P-type carriers in kilchoanite (Ca3Si2O7) was studied in HSE06 with spin–orbit coupling (remark: The holes are so heavy that they may hop rather than move in bands, which the calculation assumes), where its thermopower at 600 K for a doping level of 1e+18 cm⁻³ equals 804 uV/K, its thermopower at 600 K for a doping level of 1e+19 cm⁻³ equals 605 uV/K, its thermopower at 600 K for a doping level of 1e+20 cm⁻³ equals 407 uV/K and its thermopower at 600 K for a doping level of 1e+21 cm⁻³ equals 211 uV/K.
Within HSE06 with spin–orbit coupling, electrons as charge carriers in orthorhombic Pb2Sb2O7 [Ima2, no. 46] is found to have a thermopower at 600 K for a doping level of 1e+18 cm⁻³ of -599 uV/K, a thermopower at 600 K for a doping level of 1e+19 cm⁻³ of -402 uV/K, a thermopower at 600 K for a doping level of 1e+20 cm⁻³ of -215 uV/K and a thermopower at 600 K for a doping level of 1e+21 cm⁻³ of -68 uV/K.
Within r2SCAN with spin–orbit coupling, electrons as charge carriers in Ca6HfO8 [Fm-3m, no. 225] is found to have a thermopower at 600 K for a doping level of 1e+18 cm⁻³ of -647 uV/K, a thermopower at 600 K for a doping level of 1e+19 cm⁻³ of -450 uV/K, a thermopower at 600 K for a doping level of 1e+20 cm⁻³ of -257 uV/K and a thermopower at 600 K for a doping level of 1e+21 cm⁻³ of -96 uV/K.
Within r2SCAN with spin–orbit coupling, p-type carriers in MgZnSe2 [Pmn21, no. 31] is found to have a thermopower at 600 K for a doping level of 1e+18 cm⁻³ of 638 uV/K, a thermopower at 600 K for a doping level of 1e+19 cm⁻³ of 440 uV/K, a thermopower at 600 K for a doping level of 1e+20 cm⁻³ of 248 uV/K and a thermopower at 600 K for a doping level of 1e+21 cm⁻³ of 95 uV/K.
P-type carriers in BaAl4O7 [Pnma, no. 62] was studied in HSE06 with spin–orbit coupling (remark: The holes are so heavy that they may hop rather than move in bands, which the calculation assumes), where its thermopower at 600 K for a doping level of 1e+18 cm⁻³ equals 825 uV/K, its thermopower at 600 K for a doping level of 1e+19 cm⁻³ equals 627 uV/K, its thermopower at 600 K for a doping level of 1e+20 cm⁻³ equals 428 uV/K and its thermopower at 600 K for a doping level of 1e+21 cm⁻³ equals 230 uV/K.
Electrons as charge carriers in Cu2HgSiSe4 [Pmn21, no. 31] was studied in HSE06 with spin–orbit coupling, where its thermopower at 600 K for a doping level of 1e+18 cm⁻³ equals -322 uV/K, its thermopower at 600 K for a doping level of 1e+19 cm⁻³ equals -146 uV/K and its thermopower at 600 K for a doping level of 1e+20 cm⁻³ equals -50 uV/K.
Within r2SCAN with spin–orbit coupling, p-type carriers in zincblende BeO is found to have a thermopower at 600 K for a doping level of 1e+18 cm⁻³ of 788 uV/K, a thermopower at 600 K for a doping level of 1e+19 cm⁻³ of 590 uV/K, a thermopower at 600 K for a doping level of 1e+20 cm⁻³ of 392 uV/K and a thermopower at 600 K for a doping level of 1e+21 cm⁻³ of 202 uV/K.
Within HSE06 with spin–orbit coupling, electrons as charge carriers in BiInSe3 [Cmc21, no. 36] is found to have a thermopower at 600 K for a doping level of 1e+18 cm⁻³ of -452 uV/K, a thermopower at 600 K for a doping level of 1e+19 cm⁻³ of -265 uV/K, a thermopower at 600 K for a doping level of 1e+20 cm⁻³ of -139 uV/K and a thermopower at 600 K for a doping level of 1e+21 cm⁻³ of -72 uV/K.
P-type carriers in AsOF [Cc, no. 9] was studied in r2SCAN with spin–orbit coupling, where its thermopower at 600 K for a doping level of 1e+18 cm⁻³ equals 734 uV/K, its thermopower at 600 K for a doping level of 1e+19 cm⁻³ equals 535 uV/K, its thermopower at 600 K for a doping level of 1e+20 cm⁻³ equals 338 uV/K and its thermopower at 600 K for a doping level of 1e+21 cm⁻³ equals 147 uV/K.
Within HSE06 with spin–orbit coupling, electrons as charge carriers in Ca2ZrSnO6 [R3, no. 146] is found to have a thermopower at 600 K for a doping level of 1e+18 cm⁻³ of -652 uV/K, a thermopower at 600 K for a doping level of 1e+19 cm⁻³ of -454 uV/K, a thermopower at 600 K for a doping level of 1e+20 cm⁻³ of -262 uV/K and a thermopower at 600 K for a doping level of 1e+21 cm⁻³ of -102 uV/K.
Within HSE06 with spin–orbit coupling, p-type carriers in β-MoSi2 [P6222, no. 180] is found to have a thermopower at 600 K for a doping level of 1e+18 cm⁻³ of 430 uV/K, a thermopower at 600 K for a doping level of 1e+19 cm⁻³ of 392 uV/K, a thermopower at 600 K for a doping level of 1e+20 cm⁻³ of 206 uV/K and a thermopower at 600 K for a doping level of 1e+21 cm⁻³ of 76 uV/K.
Electrons as charge carriers in cubic spinel ZnIn2O4 was studied in r2SCAN with spin–orbit coupling, where its thermopower at 600 K for a doping level of 1e+18 cm⁻³ equals -388 uV/K, its thermopower at 600 K for a doping level of 1e+19 cm⁻³ equals -200 uV/K and its thermopower at 600 K for a doping level of 1e+20 cm⁻³ equals -64 uV/K.
Within r2SCAN with spin–orbit coupling, electrons as charge carriers in C4H8BNaO4 [C2/c, no. 15] is found to have a thermopower at 600 K for a doping level of 1e+18 cm⁻³ of -654 uV/K, a thermopower at 600 K for a doping level of 1e+19 cm⁻³ of -456 uV/K, a thermopower at 600 K for a doping level of 1e+20 cm⁻³ of -261 uV/K and a thermopower at 600 K for a doping level of 1e+21 cm⁻³ of -87 uV/K.
Electrons in CaSn4Se5 [Immm] was studied in r2SCAN with spin–orbit coupling (remark: The undoped crystal's own electrons and holes change the coefficient by 10 μV/K or more up to 10¹⁸ per cm³ at 300 K, up to 10¹⁹ at 600 K and up to 10²⁰ at 900 K, and the second set's often at heavier doping and lower temperature too. Those values, of which some even have their sign reversed, hang on the gap, and on giving electrons and holes the same relaxation time. r2SCAN usually makes a gap too narrow. HSE06 gives these bands a gap of 0.23 eV), where its thermopower at 600 K for a doping level of 1e+18 cm⁻³ equals 17 uV/K, its thermopower at 600 K for a doping level of 1e+19 cm⁻³ equals -188 uV/K, its thermopower at 600 K for a doping level of 1e+20 cm⁻³ equals -156 uV/K and its thermopower at 600 K for a doping level of 1e+21 cm⁻³ equals -64 uV/K.
Electrons as charge carriers in Li4TaNb3O12 [R3, no. 146] was studied in r2SCAN with spin–orbit coupling, where its thermopower at 600 K for a doping level of 1e+18 cm⁻³ equals -798 uV/K, its thermopower at 600 K for a doping level of 1e+19 cm⁻³ equals -600 uV/K, its thermopower at 600 K for a doping level of 1e+20 cm⁻³ equals -402 uV/K and its thermopower at 600 K for a doping level of 1e+21 cm⁻³ equals -207 uV/K.
Holes in RbCd(CO3)F [P-6m2] was studied in HSE06 with spin–orbit coupling (remark: The holes are so heavy that they may hop rather than move in bands, which the calculation assumes), where its thermopower at 600 K for a doping level of 1e+18 cm⁻³ equals 858 uV/K, its thermopower at 600 K for a doping level of 1e+19 cm⁻³ equals 660 uV/K, its thermopower at 600 K for a doping level of 1e+20 cm⁻³ equals 461 uV/K and its thermopower at 600 K for a doping level of 1e+21 cm⁻³ equals 266 uV/K.